* c-Si, boron substitutional paired with a nitrogen substitutional, charge -1, spin 1/2, about C3v symmetry, nucleus: Si with 4 Si at 2.36 to 2.38 Å, 3.78 Å from the atom with the most spin, mean of 6 alike: DD-PBE0 on HSE06 geometries (remark: sensitive to the k-mesh; the isotropic part lacks core polarization) isotropic HFCC of ²⁹Si -9.63 MHz, anisotropic part b of the silicon-29 hyperfine interaction (where A∥ = a + 2b) -1.02 MHz
* beta-Si₃N₄ (space group P6₃/m), titanium at the silicon position paired with hydrogen at an interstitial site, charge 0, spin 1/2, about Cs symmetry, nucleus: Si with 4 N at 1.67 to 1.75 Å, 3.02 Å from the atom with the most spin, mean of 2 alike: r2SCAN on HSE06 geometries (remark: the isotropic part lacks core polarization) isotropic HFCC of ²⁹Si -20.3 MHz, anisotropic part b of the silicon-29 hyperfine interaction (where A∥ = a + 2b) -1.45 MHz
* α-quartz SiO2 (space group P3221), Zr on Si's site next to a vacancy of Si, charge -1, spin 1/2, about C1 symmetry, nucleus: Si with 4 O at 1.59 to 1.71 Å, 2.43 Å from the atom with the most spin: PBEsol on HSE06 geometries (remark: the isotropic part lacks core polarization) isotropic HFCC of ²⁹Si 10.4 MHz, anisotropic part b of the silicon-29 hyperfine interaction (where A∥ = a + 2b) -0.53 MHz
* 4H-SiC (space group P63mc), B on C's site, 4H polytype, charge 0, spin 1/2, on the quasi-cubic site of C, about C1 symmetry, nucleus: Si with 4 C at 1.88 to 1.90 Å, 4.77 Å from the atom with the most spin, mean of 2 alike: DD-PBE0 on HSE06 geometries (remark: rough, as it's sensitive to the k-mesh; the isotropic part lacks core polarization) isotropic HFCC of ²⁹Si 6.96 MHz, anisotropic part b of the silicon-29 hyperfine interaction (where A∥ = a + 2b) -3.33 MHz